DFT results

| formula | space group | case | experiment | functional | remark | result |
|---|---|---|---|---|---|---|
| β-Ti3Au | Pm-3n | - | - | OFR2 | - | E_f -0.38 eV atom⁻¹ |
| TiGaSi | Cmcm | at 6 GPa | - | PBEsol | - | V/N 14.1 A^3/atom |
| Y4MnFeZn2C2 | No. 139 | - | - | HSE06 | doubtful | highest Γ-point phonon frequency of the simulation cell 656.0 cm-1 |
| LaNi4Si | No. 65 | - | - | HSE12s+SOC | - | computed Eg 0.00 eV |
| KNaIn2IBr3 | No. 6 | - | - | HSE06 | - | avg. distance from I to its 6 NNs 3.411 Å; avg. distance from Br to its 6 NNs 3.303 Å |
| Lu3ScS3O4 | Amm2 | - | - | optB86b-vdW | doubtful: it includes the strain energy of another functional's geometry | mixing energy relative to Lu4S3O4 and Sc4S3O4 in the Amm2 structure -4.652 meV atom⁻¹ |
| Nb2O2IBr3 | No. 1 | +1% uniaxial strain along [010] | - | rVV10 | - | V/N 24.4 A^3/atom |
| Mg3Zn3S5Se | P3m1 | - | - | PET-OMAD-S (machine-learned potential) | - | lowest zone-center optical phonon frequency (negative if imaginary) 30.24 cm-1 |
| W8NbMo | P-1 | -4.5% biaxial strain in the (001) plane, other dimensions held | - | PBEsol | doubtful | density of electronic states g(E) within roughly 0.2 eV on either side of the Fermi level 0.444 states/eV per atom |
| CsIn4I5 | No. 87 | - | - | PBEsol | without LO-TO splitting | top zone-centre optical mode 116 cm-1 |
| Pb5SSe4 | No. 12 | - | - | LDA | - | computed Eg 0.00 eV |
| Ta2RhSi2 | P4/mbm | - | - | HSE06 | - | density of electronic states g(E) within roughly 0.2 eV on either side of the Fermi level 0.419 states/eV per atom |
| MgZnSe2 | No. 115 | at 4 GPa | - | LDA | - | V/N 22.6 A^3/atom |
| Ga3Sn | No. 221 | - | - | HSE06 | - | V/N 21.3 A^3/atom |
| Ta2WAl3 | No. 166 | - | - | PBEsol | - | in-plane ρ0 × λ (⊥ c) 13.41 10⁻¹⁶ Ω m²; ρ × λ parallel to the c axis 13.00 10⁻¹⁶ Ω m²; Poisson's ratio (Hill) 0.258; isotropic aggregate VP 5.515 km s⁻¹; transverse sound velocity vt of the polycrystalline aggregate 3.148 km s⁻¹; ΘD (elastic) 414.7 K |
| C38-type manganese aluminum germanide | - | at 10 GPa | - | HSE06 | doubtful; without LO-TO splitting | top zone-centre optical mode 376 cm-1 |
| tantalum phosphide (TaP) | No. 109 | -1.2% uniaxial strain along [001] | - | vdW-DF2 | - | elastic strain energy 1.485 meV atom⁻¹; applied uniaxial stress (σ > 0 for tension) -2.201 GPa |
| TaMnRh2 | P4/mmm | - | - | PET-OMat-S (machine-learned potential) | - | V/N 14.6 A^3/atom |
| HfTiMoNi | F-43m | - | - | PBEsol | - | E_f -0.25 eV atom⁻¹ |
| CaMgSe2 | No. 115 | - | - | MS2 | doubtful: it includes the strain energy of another functional's geometry | mixing energy relative to MgSe and CaSe in the F-43m structure 35.69 meV atom⁻¹ |
| ilmenite-type MnNiO3 | No. 148 | -2% biaxial strain in the (0001) plane | - | HSE06 | - | V/N 9.2 A^3/atom |
| tantalum dioxide (TaO2) | No. 136 | on the lattice of VO2 | - | r2SCAN | - | density of electronic states g(E) within roughly 0.2 eV on either side of the Fermi level 0.411 states/eV per atom |
| GaAl3As4 | No. 215 | - | Ga0.25Al0.75As (alloy, F-43m): smallest direct gap 2.42 eV (300 K, Schottky barrier photoresponse) | HSE06 | - | computed smallest direct gap 2.097 eV |
| Cd3HgS2Se2 | No. 160 | +2.25% shear strain between [0001] and [11-20] | - | PBEsol | without LO-TO splitting | top zone-centre optical mode 277 cm-1 |
| CsGaS2 | C2 | on the lattice of CsGaSe2 | - | r2SCAN | - | lowest zone-center optical phonon frequency (negative if imaginary) 21.18 cm-1; average high-frequency dielectric constant 3.041; polarization-averaged long-wavelength refractive index 1.744 |
| Fe4AlGaB4 | C2/m | - | - | r2SCAN | doubtful: two programs disagree under PBEsol | lattice parameter b 5.740 Å; avg. distance from Ga to its 2 NNs 2.264 Å |
| MgIn2SiN4 | No. 121 | - | - | r2SCAN | - | E_f -0.67 eV atom⁻¹ |
| MgZnSi2Sb2P2 | No. 5 | - | - | rVV10 | doubtful: it includes the strain energy of another functional's geometry | E_f -0.12 eV atom⁻¹ |
| CaPdAuZn | No. 160 | - | - | PBEsol | - | bulk resistivity × MFP, directional mean 12.37 10⁻¹⁶ Ω m²; in-plane ρ0 × λ (⊥ c) 10.43 10⁻¹⁶ Ω m²; Poisson's ratio (Hill) 0.297; isotropic aggregate VP 3.362 km s⁻¹; transverse sound velocity vt of the polycrystalline aggregate 1.807 km s⁻¹; ΘD (elastic) 221.5 K |
| MoAlB4 | P6/mmm | -2.4% uniaxial strain along [1-100] | - | HSE06 | without LO-TO splitting | top zone-centre optical mode 968 cm-1 |
| Sc2AlN3 | No. 71 | at 5 GPa | - | HSE06 | - | computed smallest direct gap 2.841 eV |
| Fe9Ge | C2/m | at 20 GPa | - | r2SCAN | - | net magnetization 2.20 μB per atom |